crystal, symmetry, case, method, remark, result
CaNiAg4, P-6m2, -, optPBE-vdW, -, density of electronic states g(E) within roughly 0.2 eV on either side of the Fermi level 0.406 states/eV per atom
MoP (molybdenum phosphide), "Cmcm, no. 63", -, PBEsol, -, density of electronic states g(E) within roughly 0.2 eV on either side of the Fermi level 0.614 states/eV per atom; average vF 5.097 10⁵ m/s
Au₆InSn, "P6̄m2, no. 187", -, r²SCAN, -, density of electronic states g(E) within roughly 0.2 eV on either side of the Fermi level 0.309 states/eV per atom
Nb3Co, Pm-3n, -, HSE06, -, density of electronic states g(E) within roughly 0.2 eV on either side of the Fermi level 0.458 states/eV per atom
VSnS₂Se₂, "P3̄m1, no. 164", -, LDA, -, density of electronic states g(E) within roughly 0.2 eV on either side of the Fermi level 0.355 states/eV per atom; spin polarization P close to the Fermi level 62.89 %; max. atomic spin moment ms 1.089 μB
CoSi (cobalt monosilicide), "Pnma, no. 62", -, optB88-vdW, -, density of electronic states g(E) within roughly 0.2 eV on either side of the Fermi level 0.584 states/eV per atom
Mn₂GaGe, "Fm3̄m, no. 225", -, LDA, -, density of electronic states g(E) within roughly 0.2 eV on either side of the Fermi level 1.335 states/eV per atom; average vF 2.009 10⁵ m/s; spin polarization P close to the Fermi level -30.37 %; max. atomic spin moment ms 1.782 μB
AlBAsSb, "R3m, no. 160", -, r²SCAN, -, density of electronic states g(E) within roughly 0.2 eV on either side of the Fermi level 0.142 states/eV per atom
ZrGa2-type TiAl₂, -, -3% (100) biaxial strain, rev-vdW-DF2, -, density of electronic states g(E) within roughly 0.2 eV on either side of the Fermi level 0.460 states/eV per atom; ΔE vs. the undeformed cell 21.39 meV atom⁻¹; average in-plane stress (σxx + σyy)/2 (tensile > 0) -7.547 GPa
Ba₂InSi₃, "Cm, no. 8", -, HSE06, -, density of electronic states g(E) within roughly 0.2 eV on either side of the Fermi level 0.266 states/eV per atom
BaMgAu2Al2, P-3m1, -, PBEsol, -, density of electronic states g(E) within roughly 0.2 eV on either side of the Fermi level 0.464 states/eV per atom; directionally averaged bare plasma frequency 4.897 eV; intraband plasma frequency ωp (E ∥ ab) 5.940 eV; ρ0λ averaged over transport directions 15.65 10⁻¹⁶ Ω m²; ρλ figure of merit for basal-plane transport 10.69 10⁻¹⁶ Ω m²
Zr₂Ni₄ZnAl, "P3̄m1, no. 164", -, HSE06, -, density of electronic states g(E) within roughly 0.2 eV on either side of the Fermi level 0.552 states/eV per atom
Nb₂Mo₄RuPt, "Pmmm, no. 47", -, rMS-RPBEl, -, density of electronic states g(E) within roughly 0.2 eV on either side of the Fermi level 1.033 states/eV per atom
LuAg₂In, "Fm3̄m, no. 225", in the unit cell of ScAg₂In, LDA (VWN), -, density of electronic states g(E) within roughly 0.2 eV on either side of the Fermi level 0.337 states/eV per atom; average vF 7.753 10⁵ m/s
TiPt₂Ni, "P4/mmm, no. 123", -, LDA, -, density of electronic states g(E) within roughly 0.2 eV on either side of the Fermi level 0.334 states/eV per atom; average vF 2.716 10⁵ m/s
Ga₃Al₂N₄P, "R3m, no. 160", -, LDA, -, density of electronic states g(E) within roughly 0.2 eV on either side of the Fermi level 0.066 states/eV per atom
Ta3NbN4, Pmm2, -, PBEsol, -, density of electronic states g(E) within roughly 0.2 eV on either side of the Fermi level 0.049 states/eV per atom; GH 250.6 GPa; polycrystalline Young's modulus (Hill) 609.4 GPa; Poisson's ratio (Voigt–Reuss–Hill average) 0.216; longitudinal sound speed in the polycrystalline material 7.157 km s⁻¹; shear sound speed (polycrystalline) 4.309 km s⁻¹
NbV2Al3, C2/m, -, HSE06, -, density of electronic states g(E) within roughly 0.2 eV on either side of the Fermi level 0.441 states/eV per atom
NbSnS₂Se₂, "P3̄m1, no. 164", +1.2% (0001) biaxial strain, HSE06+D3(BJ), -, density of electronic states g(E) within roughly 0.2 eV on either side of the Fermi level 0.301 states/eV per atom; ΔE vs. the undeformed cell 3.376 meV atom⁻¹; average in-plane stress (σxx + σyy)/2 (tensile > 0) 2.113 GPa
TiAl3-type Pd₃In, "I4/mmm, no. 139", +2% (110) biaxial strain, r²SCAN, -, density of electronic states g(E) within roughly 0.2 eV on either side of the Fermi level 0.393 states/eV per atom; average vF 6.819 10⁵ m/s; ΔE vs. the undeformed cell 8.131 meV atom⁻¹; average in-plane stress (σxx + σyy)/2 (tensile > 0) 3.978 GPa
Sr₂PtAu₃, "R3̄m, no. 166", -, LDA, -, density of electronic states g(E) within roughly 0.2 eV on either side of the Fermi level 0.503 states/eV per atom
Hf₄IrAu, "P4/mmm, no. 123", under uniaxial strain of +2% in the [001] direction, TPSS, -, density of electronic states g(E) within roughly 0.2 eV on either side of the Fermi level 0.511 states/eV per atom
Ru3Pt, Pm-3m, -, PBEsol, -, density of electronic states g(E) within roughly 0.2 eV on either side of the Fermi level 0.992 states/eV per atom; average vF 6.145 10⁵ m/s
Mo₂ZnC, "P6̄m2, no. 187", -, BLYP, -, density of electronic states g(E) within roughly 0.2 eV on either side of the Fermi level 0.511 states/eV per atom; average vF 2.698 10⁵ m/s
Ti2NbCu3, P-6m2, -, MS0, -, density of electronic states g(E) within roughly 0.2 eV on either side of the Fermi level 1.008 states/eV per atom
GaSn, "P6̄m2, no. 187", -, HSE06, doubtful: it relaxed to a cell whose proportions differ from the given one's by over 8%, density of electronic states g(E) within roughly 0.2 eV on either side of the Fermi level 0.395 states/eV per atom; average vF 13.71 10⁵ m/s
LaTi₂Zn, "P4/mmm, no. 123", -, LDA, doubtful, density of electronic states g(E) within roughly 0.2 eV on either side of the Fermi level 0.980 states/eV per atom
Ba₂N₂Br, "C2/c, no. 15", -, HSE06, -, density of electronic states g(E) within roughly 0.2 eV on either side of the Fermi level 0.155 states/eV per atom; GH 19.45 GPa; polycrystalline Young's modulus (Hill) 49.37 GPa; Poisson's ratio (Voigt–Reuss–Hill average) 0.269; longitudinal sound speed in the polycrystalline material 3.490 km s⁻¹; shear sound speed (polycrystalline) 1.961 km s⁻¹
In2Ga2P3Sb, R3m, -, PBEsol, -, density of electronic states g(E) within roughly 0.2 eV on either side of the Fermi level 0.031 states/eV per atom; GH 33.86 GPa; polycrystalline Young's modulus (Hill) 86.53 GPa; c11 114.0 GPa; c12 43.45 GPa; c13 35.08 GPa
BaGa₄Si₃, "P4/mmm, no. 123", in the unit cell of BaGa₄Al₃, AM05, -, density of electronic states g(E) within roughly 0.2 eV on either side of the Fermi level 0.350 states/eV per atom
YScAl₄, "F4̄3m, no. 216", -, PBEsol, -, density of electronic states g(E) within roughly 0.2 eV on either side of the Fermi level 0.640 states/eV per atom; GH 66.83 GPa; polycrystalline Young's modulus (Hill) 160.0 GPa; c11 184.6 GPa; c12 39.60 GPa; c44 63.28 GPa
CdY₂ScC, "P4/mmm, no. 123", -, WC, -, density of electronic states g(E) within roughly 0.2 eV on either side of the Fermi level 0.854 states/eV per atom